Compound; System; Functional; Remark; Result
beta-N4Si3; complex formed by silicon-site germanium and a vacancy on the nitrogen sublattice (GeSi–VN), charge 0, spin 1/2, on the N site with 3 Si at a mean 1.73 Å, about Cs symmetry, nucleus: Ge with 3 N at 1.90 to 1.95 Å, part of the defect, 2.71 Å from the atom with the most spin; HSE06; the isotropic part lacks core polarization; "principal ⁷³Ge hyperfine value (smallest in size) 70.8 MHz; principal ⁷³Ge hyperfine value (middle in size) 85.5 MHz; principal ⁷³Ge hyperfine value (largest in size) 89.3 MHz"
acid hydrolysis of the Ga–O bond in the Ga2O3 cluster model Ga(OH)2(H2O)-OGa(OH)2(H2O) by aqueous H3O⁺; 3 further explicit waters, etchant at 1 mol/L, hydrolysis; ωB97M-V/SMD//B3LYP-D4; "this method missed its lab check; includes the metal's uptake of water; the metal may hold too few waters; forms with a further bridge, which can be much lower, were left out"; "Gibbs energy of the reactant complex relative to the separated reactants (25 °C) -16.0 kJ/mol; Gibbs energy of the transition state relative to the separated reactants (Ga-O breaks, 25 °C) 20.7 kJ/mol; Gibbs energy of the product complex relative to the separated reactants (25 °C) 0.0 kJ/mol"
the reaction CH3CCH* → CH3CC* + H* on Al-terminated γ-TiAl(110); -; r2SCAN+rVV10//rev-vdW-DF2; "the same calculation in rev-vdW-DF2 missed its lab check; the slab's lower magnetic state isn't used"; "activation barrier from the adsorbed reactant 0.56 eV; energy of the transition state relative to the gas-phase reactant -2.08 eV"
a-SiO2 (1.4 free OH nm⁻²); etch step (*O)3Si(OH) + HF(g) → (*O)3SiF + H2O(g) (HF replacing OH), at the Si that starts bonded to O at 1.62, O at 1.63, O at 1.65 and O at 1.66 Å, whose 1.62 Å bond breaks, 1.45 nm² cell; r2SCAN+rVV10; "this method missed its lab check on barriers; one patch of a glass that a learned potential made; one site of one small amorphous model; the surface is metastable, as it has a lower form"; "activation barrier (from the adsorbed state) 0.97 eV; transition-state energy (relative to the separated reactants) 0.48 eV; reverse barrier (from the adsorbed products) 1.11 eV"
ferroelectric Pca2_1 HfO2(001) film sandwiched between Pd(111) electrodes under short-circuit conditions; 8 cation planes thick, fcc Pd strained to fit the film, abrupt single-domain model, polarization counted from cubic fluorite; r2SCAN+rVV10; "not checked against measurements; the electrode is strained by up to 5.3%; an electrode reconstructed"; out-of-plane polarization in the film's middle as a share of the bulk's 111 %
amorphous InGaZnO4 of low density (5.24 g/cm³); O atom (bonded to 1 In, 1 Ga and 1 Zn at 1.82 to 2.12 Å), defect-free, quenched sample 1; LAK on r2SCAN geometries; "such values missed their lab check; a learned potential made the glass"; quadrupole coupling C_Q of ¹⁷O 5.38 MHz
a-Al2O3 with an OH site density of 7.2 sites/nm²; inhibitor layer of trichloro(propyl)silane (bound by Si(nPr)Cl3 + H* → SiC3H7Cl2* + HCl), 1.11 nm² cell; ωB97M-V//r2SCAN+rVV10; "r2SCAN+rVV10 missed its lab check on layers' densities and losses; one patch of a glass that a learned potential made; the slab has a lower form"; "reaction energy per added molecule (from 0 to 0.9 per nm²) -1.17 eV; reaction energy per added molecule (from 0.9 to 1.8 per nm²) -1.14 eV; reaction energy per added molecule (from 1.8 to 2.7 per nm²) -0.86 eV; reaction energy per added molecule (from 2.7 to 3.6 per nm²) -0.11 eV"
6R-CaSi2; r2SCAN structure; LAK + Boltzmann transport with a constant mean free path; not checked against measurements; "transverse orbital magnetoresistance Δρ/ρ (averaged over three axes, with field times mean free path at 100 T nm) 0.60 %; transverse orbital magnetoresistance Δρ/ρ (averaged over three axes, with field times mean free path at 1000 T nm) 34 %; longitudinal orbital magnetoresistance Δρ/ρ (averaged over three axes, with field times mean free path at 100 T nm) 0.13 %; longitudinal orbital magnetoresistance Δρ/ρ (averaged over three axes, with field times mean free path at 1000 T nm) 3.4 %"
Mg and Si co-doped wurtzite AlN (8.33% and 8.33% of cation sites, respectively); (0001) film at +1% biaxial strain, one quasi-random Al40Mg4Si4N48 cell; r2SCAN+rVV10; -; "effective coordination number of N 3.8; mean bond length of N 1.889 Å"
bare Si(100), with buckled dimers (p(2×2)); reaction N2H4 → NHNH2* + H* (dissociative adsorption), 1.18 nm² cell; r2SCAN+rVV10; not checked against measurements; "adsorption energy before reaction (negative if bound) -1.88 eV; reaction energy (from the separated reactants to the product) -2.24 eV; reaction energy (from the separated reactants to the product, at the best site found) -2.78 eV"
gaseous MnOCl; name: chlorooxomanganese; B2GP-PLYP-D3(BJ)//ωB97X-D3(BJ); not checked against measurements; "vertical ionization energy 10.72 eV; vertical electron affinity 2.68 eV; adiabatic electron affinity 2.81 eV; anion vertical detachment energy 3.04 eV"
interstitial O in amorphous In-Ga-Zn oxide (In:Ga:Zn = 2:3:1); at a site where it rests at charge 0 as a peroxide ion, with O bonded to Ga at 1.93 Å, Ga at 1.96 Å, and O bonded to Ga at 2.00 Å, Ga at 2.07 Å; HSE06 (relaxed in HSE06); "a learned potential made the glass; not checked against measurements, and a related check on crystals missed; the RPA puts such levels lower in energy; one site in one model; includes a lasting rearrangement of the glass"; transition level below conduction band (0/-2) 0.88 eV